| crystal | space group | method | volume per atom [Å^3/atom] |
|---|---|---|---|
| Mg4S2SeTe | No. 115 | DFT (PBEsol) | 26 |